First-principles data

| crystal | space group | functional | volume [Å³ per atom] |
|---|---|---|---|
| Cu2 F9 Ni1 Rb3 | P-3m1 | r2SCAN+U | 13.5 |